Calculations on the gas-phase dissociation InH2(OSiMe3)⁺ → InH(OSiMe3)⁺ + H with ωB97M-V//ωB97X-D3(BJ) (remark: not checked against measurements) yield an E_diss at 0 K of 1.05 eV.
Calculations on loss of neutral CO from RuH2(CO)⁻ to form RuH2⁻ in the gas phase with ωB97M-V//ωB97X-D3(BJ) (remark: not checked against measurements) yield an E_diss at 0 K of 2.15 eV.
Calculations on the gas-phase dissociation TeO2(OH)2⁺ → TeO2(OH)⁺ (rearranged) + OH with ωB97M-V//ωB97X-D3(BJ) (remark: not checked against measurements) yield an E_diss at 0 K of 1.00 eV.
With ωB97M-V//ωB97X-D3(BJ), we obtain for the gas-phase dissociation HSCH2CH2SH⁻ (in loosely held pieces) → HSCHCH2SH + H⁻ (parent molecule: 1,2-ethanedithiol) (remark: not checked against measurements; the ion is at best metastable) an E_diss at 0 K of 2.88 eV.